DFT results

rhombohedral Mg3O6Te [#146] was studied in r2SCAN, where its mean electron mass equals 0.48 electron masses. Within r2SCAN, Na2MgThS4 [P2/m] is found to have a mean electron mass of 1.00 electron masses. Within r2SCAN, cubic BeCr2Se4 [#227] is found to have a mean electron mass of 1.20 electron masses. β-AgI was studied in r2SCAN+rVV10, where its mean electron mass equals 0.21 electron masses. Experimentally, AgI (phase not stated) has an electron mass of 0.53 m_e (weighted average over directions). Within r2SCAN, trigonal F9K3Mg2Zn [#164] is found to have a mean electron mass of 0.57 electron masses. tetragonal ordered Rb0.5K1.5MnF6 [#115] was studied in r2SCAN+U, where its mean electron mass equals 5.90 electron masses. monoclinic AgBe2F6Rb [#15] was studied in r2SCAN, where its mean electron mass equals 0.83 electron masses. Within r2SCAN, rhombohedral Gd6O12W [#148] is found to have a mean electron mass of 9.90 electron masses. triclinic FMn5O9 [#1] was studied in r2SCAN+U+rVV10, where its mean electron mass equals 1.80 electron masses. Within r2SCAN, monoclinic IKMoO6 [#14] is found to have a mean electron mass of 4.60 electron masses. Within r2SCAN, Sr3CaIrO6 [R-3c] is found to have a mean electron mass of 4.60 electron masses. Within r2SCAN, tetragonal Ce4CmO10 [#139] is found to have a mean electron mass of 4.20 electron masses. InHCl4 [C2/c] was studied in r2SCAN+rVV10, where its mean electron mass equals 0.84 electron masses. rhombohedral K2O12PuW3 [#166] was studied in r2SCAN, where its mean electron mass equals 1.80 electron masses. Within r2SCAN+rVV10, monoclinic C8H10N2O2 [#4] is found to have a mean electron mass of 7.60 electron masses. cubic NiO6Pb2W [#225] was studied in r2SCAN+U, where its mean electron mass equals 2.40 electron masses.